1. RaAl2Ge2 [I4/mmm], face: (0 0 1), rich: Ge: r2SCAN meta-GGA surface energy of the most stable (001) termination in the Ge-rich limit 0.53 J/m2, work function Φ of the lowest-energy (001) surface termination under the most Ge-rich conditions 1.25 eV